## Cu6Ba4F19 in I23, cubic
r2SCAN+U results
plasma frequency: 0.42 eV
rms Fermi velocity: 0.63 ×10⁵ m/s
resistivity times mean free path: 188 ×10⁻¹⁶ Ω m²
spin polarisation of current: -100 %

## Co3Mo2Si Laves phase
r²SCAN results
Curie Weiss temperature: -48 K